hcp indium metal / DFT (PBE) (remark: without LO-TO splitting) / highest optical phonon frequency at Γ: 101 cm-1